Computed values

Q: What does HSE03 give for a (11-20)-oriented surface of Ge4 Pd2 Pt1 (R-3m, rhombohedral) (9.8 Å thick film) (remark: doubtful: it includes the strain energy of another functional's geometry)?
A: The surface formation energy is 0.95 J/m².

Task: estimate the SevenNet-l3i5 (machine-learned potential) result for a (101)-oriented surface of Pt1 Ti4 Zn1 (P4/mmm, tetragonal) (8.9 Å thick film).
Answer: surface formation energy 1.62 J/m²

Q: What does GAM give for a (10-11)-oriented surface of Al6 Au1 Ge4 La2 (R-3m, rhombohedral) (3.7 Å thick film) (remark: doubtful: it includes the strain energy of another functional's geometry)?
A: The surface formation energy is 0.66 J/m².

Task: estimate the r2SCAN result for the (110) surface of RhCo4 (I4/mmm) (3.6 Å film).
Answer: surface formation energy 2.33 J/m²

Q: What does N12 give for a (110)-oriented surface of In1 Ir4 Y5 (P4/mmm, tetragonal) (4.7 Å thick film) (remark: doubtful: it includes the strain energy of another functional's geometry)?
A: The surface formation energy is 1.22 J/m².

Task: estimate the r2SCAN result for the (110) surface of SrSiAs2 (I-42d) (5.0 Å film).
Answer: surface formation energy 0.53 J/m²

Q: What does LDA give for a (100)-oriented surface of Ge2 Rh1 Y1 Zn1 (I-4m2, tetragonal) (4.0 Å thick film)?
A: The surface formation energy is 1.50 J/m².

Task: estimate the r2SCAN result for a (11-20)-oriented surface of Ag1 Au2 Zn1 (R-3m, rhombohedral) (8.6 Å thick film).
Answer: surface formation energy 0.99 J/m²